[r2SCAN+rVV10] I4/mmm La2BiO2(103) on P-4m2 HgCdTe2(100) [zincblende (110)]: shortest interatomic distance across the interface = 2.90 Å, potential step due to the interface dipole = -1.44 eV
[r2SCAN+rVV10] orthorhombic PtSi(100)/cubic BaF2(110) stack: shortest interatomic distance across the interface = 1.69 Å, potential step due to the interface dipole = 2.47 eV
[r2SCAN+rVV10] zinc-blende BeTe(100)/cubic C(100) stack: shortest interatomic distance across the interface = 1.77 Å
[r2SCAN+rVV10] Immm Nb3B4(001) on R-3 In6WO12(12-3-1): shortest interatomic distance across the interface = 2.04 Å, potential step due to the interface dipole = -0.0940 eV
[r2SCAN+rVV10] bcc Mo(110)/trigonal CaMg2Sb2(0001) stack, coincidence cell 2: shortest interatomic distance across the interface = 2.69 Å, potential step due to the interface dipole = 1.98 eV
[r2SCAN+rVV10] anti-ThCr2Si2-type Gd2BiO2(101)/trigonal CaZn2As2(0001) stack: shortest interatomic distance across the interface = 2.00 Å, potential step due to the interface dipole = -1.78 eV
[r2SCAN+rVV10] α-SnWO4(010)/SiO2(101) [P4_12_12] stack: shortest interatomic distance across the interface = 2.07 Å
[r2SCAN+rVV10] bcc Nb(110)/M'-GdTaO4(010) stack: shortest interatomic distance across the interface = 2.15 Å, potential step due to the interface dipole = 0.421 eV